1. MgIn in C2/m: DFT (r2SCAN) mean Bader basin volume (Mg) 8.5 Å³, mean Bader basin volume (In) 37.9 Å³
2. La2WO6 in P212121: DFT (r2SCAN) electrons per atom (filled shells, La 5d) 1.1, band centre from the valence band top (filled shells, La 5d) -2.49 eV, electrons per atom (filled shells, La 4f) 0.2, band centre from the valence band top (filled shells, La 4f) -1.44 eV, electrons per atom (filled shells, W 5d) 3.0, band centre from the valence band top (filled shells, W 5d) -3.95 eV
3. C10H22O2 in P21/c: r2SCAN+rVV10 shifted to the HSE06 gap refractive index at 589 nm (at 39° from a) 1.59, refractive index at 589 nm (at 43° from c) 1.60, refractive index at 589 nm (along b) 1.60
4. BaMgAg2Au in Imm2: DFT (r2SCAN) resistivity times mean free path along worst axis 18.2 ×10⁻¹⁶ Ω m²
5. CuZn3W4O16 in P2: hybrid DFT (HSE06) computed band gap with spin-orbit coupling 3.13 eV
6. monoclinic cobalt monogermanide in C2/m: DFT (r2SCAN) plasma frequency 4.42 eV, rms Fermi velocity 4.51 ×10⁵ m/s, resistivity times mean free path 12.1 ×10⁻¹⁶ Ω m², lowest plasma frequency 2.39 eV, highest plasma frequency 6.53 eV, resistivity times mean free path along best axis 6.06 ×10⁻¹⁶ Ω m²
7. K3Sr3AlP4 in P63mc: r2SCAN+rVV10 distance to the next valence band 0.10 eV
8. A15 Mo3Ga: DFT (r2SCAN) nearest neighbours (Mo–Mo) 2.47 Å, nearest neighbours (Mo–Ga) 2.76 Å